DFT results

* interstitial-type H defect near the boundary of non-crystalline HfO2 on non-crystalline InGa3Zn2O8, 3.8 Å from interface 2 in a-HfO2, bonded to 1 O for q = +1 and to 3 Hf for q = -1: TASK (remark: one site in one model; shallow levels aren't counted) equilibrium charge state over the entire bandgap of amorphous InGa3Zn2O8 1 e